gas-phase ligand exchange between Ni(acac)2 and SiCl4 yielding Ni(acac)Cl and SiCl3OC(CH3)(CHC(CH3)(O)), acac: acetylacetonate by ωB97M-V//ωB97X-D3(BJ) -> Eckart tunneling coefficient of the highest-lying transition state at 100 °C 1, Eckart tunneling coefficient of the highest-lying transition state at 200 °C 1, Eckart tunneling coefficient of the highest-lying transition state at 300 °C 1, Eckart tunneling coefficient of the highest-lying transition state at 400 °C 1
hydroxylated hexagonal La2O3(0001) (10.0 OH/nm²), O atom (in C4H10AlO; bonded to C and Al, and to La of the surface; accepting 2 H bonds from O) of the adsorbed product of the step O-H* + AlMe2(OiPr) → O-AlMe(OiPr)* + CH4, at a coverage of 0.83/nm² by HSE06 ΔSCF on r²SCAN+rVV10 geometries (remark: not checked against measurements; one of several forms of this termination; the surface is metastable, as it has a lower form; the product may have lower forms; a little less sure, as it converged slowly) -> ΔEB(O 1s) relative to gas-phase Al(CH3)2(OiPr) (O bonded to C and Al) -1.75 eV
4H-SiC, Mg-C pair (Mg_Si–C_i), 4H polytype, charge +1, spin 1/2, on the quasi-cubic site of Si, about Cs symmetry, nucleus: C with 3 C at 1.52 to 1.66 Å and 1 Mg at 1.91 Å, part of the defect and with the most spin by r²SCAN on HSE06 geometries (remark: in a test radical the isotropic part was over 25% off the all-electron value) -> A_iso(¹³C) 227 MHz, ¹³C anisotropic hyperfine parameter b (A∥ = a + 2b) 58.3 MHz
clean AlAs(110), neutral Bi atom on As's site, 1.36 nm² cell by ωB97M-V//r²SCAN+rVV10 (remark: r2SCAN+rVV10 missed its lab check) -> ΔE_seg(L6→L1, the top layer), negative for favourable segregation -0.78 eV, segregation energy from the 6th to the 2nd atomic layer, negative if favorable -0.09 eV, E_seg (layer 6 → layer 3), negative if favorable -0.14 eV, layer-6-to-layer-4 segregation energy, negative values favour segregation -0.02 eV
Fe_Ga with added H near the a-SiO2/a-InGaZnO4 interface, 2.6 Å from interface 1 on the amorphous InGaZnO4 side by HSE06 (remark: one site in one model; includes a wider rearrangement of the stack; not checked against measurements) -> energy to release H to an interstitial site 6.0 Å into amorphous InGaZnO4, Fermi level at the VBM of amorphous InGaZnO4 0.11 eV
Ga vacancy near the Al2O3/In0.5Ga0.5As(001) (As-terminated) interface, depth 5.4 Å in In0.5Ga0.5As from interface 2, the lower (001) In0.5Ga0.5As face, As-terminated, in contact with Al2O3, bonded to 4 As by HSE06 (remark: one site in one model; the defect moves or rebonds away from this site; includes a wider rearrangement of the stack; not converged with the cell's size; this method missed its lab check) -> Hubbard U of the defect level, U_eff, with q = 0 as the middle charge state -0.42 eV
bare GaAs(110), surface Ga atom (bonded to 3 As, and to Cl of the adsorbate; 0.4 Å below the adsorbate-free surface's top heavy atom) beside intact adsorbed AlMe2Cl, coverage 0.74 per nm² by r²SCAN+rVV10 -> minimum Ga–As bond length 2.44 angstrom, length of the longest gallium–arsenic bond 2.45 angstrom, bond length between surface Ga and adsorbate Cl 2.45 angstrom
reaction AlH(MeCp)* → Al(MeCp)* + H* on Al-terminated D023-ZrAl3(110) by harmonic transition-state theory on r²SCAN+rVV10//rev-vdW-DF2 (remark: the same calculation in rev-vdW-DF2 missed its lab check on barriers) -> base-10 logarithm of the forward reaction rate constant in s⁻¹ at 200 °C 11.2, base-10 logarithm of the forward reaction rate constant in s⁻¹ at 300 °C 11.5, base-10 logarithm of the forward reaction rate constant in s⁻¹ at 400 °C 11.8, log10 of the reverse rate constant in s⁻¹ at 300 °C, per site at unit coverages 11.3